Computed values

Compound & Space group & Functional & Result \\
\hline
Ca6Pt2Au & Immm & DFT-r2SCAN & unscreened intraband plasma energy 3.25 eV; lowest of the three principal unscreened plasma energies 3.10 eV; lowest plasmon energy 3.29 eV; photon-energy span of the clear window above the plasmon 0.00 eV; −ε1/ε2 at 633 nm 0.64; opaque-surface solar absorptance α_sol 39 % \\
Y2Au3Ga6 & P-62m & DFT-r2SCAN & unscreened intraband plasma energy 3.82 eV; lowest of the three principal unscreened plasma energies 3.27 eV; lowest plasmon energy 13.85 eV; opaque-surface solar absorptance α_sol 42 %; visible light transmission (VLT) through a 10 nm film 20 %; energy width ΔE of the hyperbolic window 0.00 eV \\
AgNiLa3 & C2/m, No. 12 & DFT-r2SCAN & unscreened intraband plasma energy 2.25 eV; lowest of the three principal unscreened plasma energies 1.99 eV; lowest plasmon energy 10.83 eV; −ε1/ε2 at 633 nm 0.37; opaque-surface solar absorptance α_sol 38 %; visible light transmission (VLT) through a 10 nm film 27 % \\
Zn3Au6Sr2 & R-3c, No. 167 & DFT-r2SCAN & unscreened intraband plasma energy 4.40 eV; lowest of the three principal unscreened plasma energies 4.29 eV; −ε1/ε2 at 633 nm 0.39; opaque-surface solar absorptance α_sol 32 %; visible light transmission (VLT) through a 10 nm film 28 %; energy width ΔE of the hyperbolic window 0.00 eV \\
LaCuAl5 & P4/mmm & DFT-r2SCAN & unscreened intraband plasma energy 5.32 eV; lowest of the three principal unscreened plasma energies 4.34 eV; lowest plasmon energy 14.44 eV; opaque-surface solar absorptance α_sol 35 %; visible light transmission (VLT) through a 10 nm film 14 %; energy width ΔE of the hyperbolic window 0.00 eV \\
filled skutterudite Fe4YbP12 & - & DFT-r2SCAN & unscreened intraband plasma energy 1.36 eV; lowest plasmon energy 21.95 eV; opaque-surface solar absorptance α_sol 58 %; visible light transmission (VLT) through a 10 nm film 27 %; average interband ε₂ between 800 and 2500 nm 8.8 \\
Ti3AsN2 & P63/mmc, No. 194 & DFT-r2SCAN & unscreened intraband plasma energy 4.52 eV; lowest of the three principal unscreened plasma energies 4.26 eV; lowest plasmon energy 16.61 eV; −ε1/ε2 at 633 nm 0.69; opaque-surface solar absorptance α_sol 33 %; visible light transmission (VLT) through a 10 nm film 26 % \\
Cr2V3 & I4/mmm, No. 139 & DFT-r2SCAN & unscreened intraband plasma energy 6.22 eV; lowest of the three principal unscreened plasma energies 5.22 eV; lowest plasmon energy 10.61 eV; opaque-surface solar absorptance α_sol 39 %; visible light transmission (VLT) through a 10 nm film 14 %; energy width ΔE of the hyperbolic window 0.00 eV \\
ordered MoAs1.5P0.5 & Cm, No. 8 & DFT-r2SCAN & unscreened intraband plasma energy 2.60 eV; lowest of the three principal unscreened plasma energies 1.81 eV; lowest plasmon energy 22.27 eV; opaque-surface solar absorptance α_sol 53 %; visible light transmission (VLT) through a 10 nm film 24 %; energy width ΔE of the hyperbolic window 0.00 eV \\
Pd3Sc2Si4 & Cmce, No. 64 & DFT-r2SCAN & unscreened intraband plasma energy 2.90 eV; lowest of the three principal unscreened plasma energies 2.77 eV; lowest plasmon energy 18.03 eV; opaque-surface solar absorptance α_sol 44 %; visible light transmission (VLT) through a 10 nm film 26 %; energy width ΔE of the hyperbolic window 0.00 eV \\
Sc3S4 & I4/mmm, No. 139 & DFT-r2SCAN & unscreened intraband plasma energy 3.62 eV; lowest of the three principal unscreened plasma energies 3.12 eV; lowest plasmon energy 1.39 eV; photon-energy span of the clear window above the plasmon 0.03 eV; opaque-surface solar absorptance α_sol 66 %; visible light transmission (VLT) through a 10 nm film 73 % \\
Ni2BiTe & P-6m2 & DFT-r2SCAN & unscreened intraband plasma energy 5.04 eV; lowest of the three principal unscreened plasma energies 4.59 eV; lowest plasmon energy 16.85 eV; −ε1/ε2 at 633 nm 0.58; opaque-surface solar absorptance α_sol 34 %; visible light transmission (VLT) through a 10 nm film 31 % \\
Bi2Ni3S2 & R-3m, No. 166 & DFT-r2SCAN & unscreened intraband plasma energy 4.84 eV; lowest of the three principal unscreened plasma energies 4.74 eV; lowest plasmon energy 18.94 eV; −ε1/ε2 at 633 nm 0.04; opaque-surface solar absorptance α_sol 41 %; visible light transmission (VLT) through a 10 nm film 22 % \\
Y2NiPt & P21/m & DFT-r2SCAN & unscreened intraband plasma energy 3.58 eV; lowest of the three principal unscreened plasma energies 2.83 eV; lowest plasmon energy 13.10 eV; −ε1/ε2 at 633 nm 0.12; opaque-surface solar absorptance α_sol 42 %; visible light transmission (VLT) through a 10 nm film 27 % \\
SnPd2Ca & Pmmn, No. 59 & DFT-r2SCAN & unscreened intraband plasma energy 4.95 eV; lowest of the three principal unscreened plasma energies 3.11 eV; lowest plasmon energy 11.39 eV; −ε1/ε2 at 633 nm 0.64; opaque-surface solar absorptance α_sol 40 %; visible light transmission (VLT) through a 10 nm film 43 % \\
Pd4LaSb & Cmmm, No. 65 & DFT-r2SCAN & unscreened intraband plasma energy 4.48 eV; lowest of the three principal unscreened plasma energies 3.55 eV; lowest plasmon energy 10.69 eV; −ε1/ε2 at 633 nm 0.37; opaque-surface solar absorptance α_sol 40 %; visible light transmission (VLT) through a 10 nm film 34 % \\
Ga2InZr & P4/mmm, No. 123 & DFT-r2SCAN & unscreened intraband plasma energy 6.76 eV; lowest of the three principal unscreened plasma energies 6.51 eV; lowest plasmon energy 14.22 eV; −ε1/ε2 at 633 nm 0.27; opaque-surface solar absorptance α_sol 33 %; visible light transmission (VLT) through a 10 nm film 20 % \\
MgPd2Pt4 & C2/m & DFT-r2SCAN & unscreened intraband plasma energy 3.35 eV; lowest of the three principal unscreened plasma energies 2.94 eV; −ε1/ε2 at 633 nm 0.72; opaque-surface solar absorptance α_sol 27 %; visible light transmission (VLT) through a 10 nm film 19 %; energy width ΔE of the hyperbolic window 0.00 eV \\
Ga3CuCa4 & Pmm2, No. 25 & DFT-r2SCAN & unscreened intraband plasma energy 3.65 eV; lowest of the three principal unscreened plasma energies 1.32 eV; lowest plasmon energy 11.79 eV; −ε1/ε2 at 633 nm 0.59; opaque-surface solar absorptance α_sol 38 %; visible light transmission (VLT) through a 10 nm film 40 % \\
WMo4Al & C2/m & DFT-r2SCAN & unscreened intraband plasma energy 3.61 eV; lowest of the three principal unscreened plasma energies 3.42 eV; lowest plasmon energy 23.56 eV; opaque-surface solar absorptance α_sol 39 %; visible light transmission (VLT) through a 10 nm film 13 %; energy width ΔE of the hyperbolic window 0.00 eV \\
Sn2In6CuCa2 & P4/mmm, No. 123 & DFT-r2SCAN & unscreened intraband plasma energy 6.01 eV; lowest plasmon energy 11.86 eV; −ε1/ε2 at 633 nm 0.87; opaque-surface solar absorptance α_sol 22 %; visible light transmission (VLT) through a 10 nm film 17 %; energy width ΔE of the hyperbolic window 0.00 eV \\
NbTi4N2 & R-3m, No. 166 & DFT-r2SCAN & unscreened intraband plasma energy 3.18 eV; lowest of the three principal unscreened plasma energies 1.78 eV; lowest plasmon energy 17.06 eV; opaque-surface solar absorptance α_sol 43 %; visible light transmission (VLT) through a 10 nm film 24 %; energy width ΔE of the hyperbolic window 0.00 eV \\
Ni2NbTiSi4 & P4mm, No. 99 & DFT-r2SCAN & unscreened intraband plasma energy 2.90 eV; lowest of the three principal unscreened plasma energies 2.41 eV; lowest plasmon energy 19.39 eV; opaque-surface solar absorptance α_sol 47 %; visible light transmission (VLT) through a 10 nm film 20 %; energy width ΔE of the hyperbolic window 0.00 eV \\
α-Bi2Rh & - & DFT-r2SCAN & unscreened intraband plasma energy 2.14 eV; lowest of the three principal unscreened plasma energies 1.40 eV; lowest plasmon energy 15.10 eV; opaque-surface solar absorptance α_sol 43 %; visible light transmission (VLT) through a 10 nm film 14 %; energy width ΔE of the hyperbolic window 0.00 eV \\